1. PtPd (P63/mmc): r²SCAN theoretical band gap 0.00 eV